Computed values

Within DFT-HSE06, Ni2ScTe3 (space group P21/m) is found to have a calculated energy band gap of 0.00 eV.
Mg3AuZn2 (space group Cmmm) was studied in DFT-r2SCAN, where its PDOS(EF) of gold 5d orbitals per eV per atom of Au equals 0.043 and its PDOS(EF) of zinc 3d orbitals per eV per atom of Zn equals 0.004.
Within DFT-r2SCAN, ScTaPd14 (space group P4/mmm) is found to have a main component Vzz of the EFG tensor at Sc of -0.40 ×10²¹ V/m², a η of the EFG at Sc of 0.00, an unsigned quadrupole coupling constant (QCC) of Sc of 2.13 MHz, a highest-frequency Sc NQR line of 0.455 MHz, a main component Vzz of the EFG tensor at Ta of -6.12 ×10²¹ V/m² and a η of the EFG at Ta of 0.00.
CaCo4Sn2Ge4 (space group I-42m) was studied in DFT-r2SCAN, where its compression modulus equals 125 GPa.
Within DFT-r2SCAN, MnNi6Pt5 (space group Cmmm) is found to have a spontaneous magnetization of 0.80 T and a spin polarization of the density of states at the Fermi level of -61 %.
Within DFT-r2SCAN, Mg3Bi (space group I4/mmm) is found to have a DOS at EF of 0.36 per eV per atom.
CoCrF5 (space group Immm) was studied in DFT-HSE06, where its calculated energy band gap equals 4.93 eV.
Within r2SCAN+rVV10, La4RuCl5 (space group C2/m) is found to have a real dielectric function ε1(633 nm) of 6.8 and an imaginary dielectric function ε2(633 nm) of 3.5.
Within DFT-r2SCAN, L12 Cu3Zn is found to have a closest Cu–Cu contact distance of 2.56 angstrom and a minimum Cu–Zn interatomic distance of 2.56 angstrom.
Within DFT-r2SCAN, NbRu2Pt (space group P4/mmm) is found to have an imaginary part of the interband dielectric function at 3 eV of 31 and an imaginary part of the interband dielectric function at 5 eV of 9.1.
NdTeO3Br (space group P4/nmm) was studied in r2SCAN+rVV10, where its Nd 5d PDOS per atom integrated over occupied states equals 1.2, its DOS-weighted average of E − E_VBM over occupied Nd 5d states equals -3.72 eV, its Te 5s PDOS per atom integrated over occupied states equals 1.5, its DOS-weighted average of E − E_VBM over occupied Te 5s states equals -9.09 eV, its Te 5p PDOS per atom integrated over occupied states equals 1.9 and its DOS-weighted average of E − E_VBM over occupied Te 5p states equals -4.68 eV.
ZrCrAs2 (space group P-3m1) was studied in DFT-r2SCAN, where its unscreened Drude plasma energy equals 3.05 eV, its smallest principal Drude plasma energy ħω_p equals 2.19 eV, its position of the lowest plasmon resonance equals 18.59 eV, its solar absorptance αs (opaque) equals 50 %, its fraction of daylight transmitted by a 10-nm-thick film equals 36 % and its energy width ΔE of the hyperbolic window equals 0.00 eV.
Eu5Sn2As6 (space group Pbam) was studied in r2SCAN+rVV10, where its main component Vzz of the EFG tensor at Sn equals -3.18 ×10²¹ V/m² and its η of the EFG at Sn equals 0.18.
Within DFT-r2SCAN, Y3Pt2Ag (space group Cmmm) is found to have a Bader partial charge averaged over Y sites of 1.71 e, a Bader partial charge averaged over Pt sites of -1.95 e and a Bader partial charge averaged over Ag sites of -1.21 e.
Within DFT-r2SCAN, Co5Ni (space group Cm) is found to have a main component Vzz of the EFG tensor at Ni of 1.18 ×10²¹ V/m², a η of the EFG at Ni of 0.49, an unsigned quadrupole coupling constant (QCC) of Ni of 4.63 MHz and a highest-frequency Ni NQR line of 2.41 MHz.
Within DFT-HSE06, K2TiSi6O15 (space group Cc) is found to have a calculated direct gap Eg^dir of 5.48 eV and a calculated band gap with SOC of 5.48 eV.
CeCdBi2 (space group I4/mmm) was studied in r2SCAN+rVV10, where its minimum Cd–Bi interatomic distance equals 3.10 angstrom, its closest Bi–Bi contact distance equals 3.31 angstrom and its minimum Ce–Bi interatomic distance equals 3.34 angstrom.
FePdPtAu (space group P4mm) was studied in DFT-r2SCAN, where its worst-axis ρ0λ equals 11.7 ×10⁻¹⁶ Ω m² and its degree of transport spin polarisation equals 48 %.
Ca3Pd7P2 (space group Cmmm) was studied in DFT-r2SCAN, where its average Bader volume of Ca equals 12.8 Å³, its average Bader volume of Pd equals 20.6 Å³ and its average Bader volume of P equals 16.2 Å³.
CdV2O6 (space group Pbcn) was studied in DFT-r2SCAN, where its energy separation between the two highest valence bands equals 0.00 eV.
SrLa2Co3O9 (space group C2/c) was studied in r2SCAN+U, where its d ln μ/d ln V of the magnetic moment μ equals 0.31 and its hydrostatic bulk modulus equals 155 GPa.
Te2I (space group Pnma) was studied in r2SCAN+rVV10, where its energy separation between the two highest valence bands equals 0.00 eV.
Sc3Zr3FeSb2 (space group P-62m) was studied in DFT-r2SCAN, where its DOS at EF equals 0.51 per eV per atom.
Within r2SCAN+U, Na2Co2B12O21 (space group C2/c) is found to have an E_hull of 3 meV per atom and a mass density of 2.83 g/cc.